Simulation summary

1. silicon-I, Au–S defect pair (Au<sub>Si</sub>–S<sub>Si</sub>), charge 0, spin 1/2, about Cs symmetry, nucleus: Si with 4 Si at 2.35 to 2.36 Å, 5.86 Å from the atom with the most spin, mean of 2 alike: PBEsol on HSE06 geometries (remark: the isotropic part lacks core polarization) ²⁹Si a<sub>iso</sub> -7.39 MHz, silicon-29 dipolar hyperfine coupling constant (A∥ − A<sub>iso</sub>)/2 -1.96 MHz
2. Ga<sub>2</sub>O<sub>3</sub> with an amorphous structure, O atom (neighbours Ga at 1.85 Å (which has 4 O), Ga at 1.88 Å (4 O), Ga at 1.98 Å (4 O); 5.57 Å from the defect) at an O vacancy (charge +1; the missing O was bonded to 3 Ga; nearest metals Ga at 1.9 Å, Ga at 2.2 Å, Ga at 3.1 Å, Ga at 3.1 Å and Ga at 3.2 Å): r²SCAN (remark: a learned potential made the glass; this form is never the stable one in HSE06) integrated s spin density within the atom's PAW sphere 0.016 electrons, p component of the local spin magnetization in the PAW sphere 0.071 electrons
3. Ge(111) terminated with 1 ML H (one per top Ge atom) and carrying an extra 1.6 H/nm², removal of one surface atom as GeH2(g), surface area of 1.25 nm² per cell: r2SCAN+rVV10 (remark: not checked against measurements; a rebuilt layer, which a real surface needn't reach; an upper bound) minimum removal energy over the sites sampled, any ligands coming from the surface 3.66 eV
4. platinum at the Σ3 (112)[1-10] symmetric tilt grain boundary in fcc rhodium, Rh substitutional site, 1.4 Å off the boundary plane, 1 solute/0.71 nm²: r²SCAN (remark: this method missed its lab check) solute segregation energy, referenced to a substitutional site in bulk Rh (negative values favour segregation) -0.01 eV